Computed values

* rhombohedral LaAlO3 (R-3c), Sn on Al's site, in its lowest form at each charge: HSE06 hybrid DFT (remark: not checked against measurements) (-1/+1) defect level above the top of the valence band 5.31 eV
* Al8SbAs7 (No. 216), interstitial Au (Au_{i}), an ordered alloy: DD-RSH-CAM (remark: a lower state may be missing; spin-orbit coupling matters here, and is left out; less sure for a partly filled d or f shell; this method missed its lab check) (-1/+1) defect level above the top of the valence band 1.39 eV, (-1/+1) defect level below the bottom of the conduction band 0.40 eV